Simulation summary

[r2SCAN molecular dynamics] clean Al(110) surface after addition of 1.1 O/nm², recoil ejection of Al from the surface, Al given 5.551 eV along the outward surface normal, 6 Al-Al and 1 Al-O bonds to the rest of the surface, Δz = 0.43 Å below the highest atom, 0.90 nm² cell, 0 K, single run: force pulling the Al back (at 8.53 fs) = 0.92 eV/Å, force pulling the Al back (at 17.57 fs) = 0.92 eV/Å, force pulling the Al back (at 25.48 fs) = 1.27 eV/Å, force pulling the Al back (at 35.68 fs) = 1.64 eV/Å, force pulling the Al back (at 47.13 fs) = 1.70 eV/Å, force pulling the Al back (at 58.12 fs) = 1.47 eV/Å
[r2SCAN molecular dynamics] AlN(10-10) with one F on each top Al and one H on each top N, recoil ejection of Al from the surface, 0.93 nm² slab at 0 K, Al launched at 23.61 eV along the outward normal from 2.45 Å below the top atom, 4 bonds to substrate N, single run: force pulling the Al back (at 91.17 fs) = 0.36 eV/Å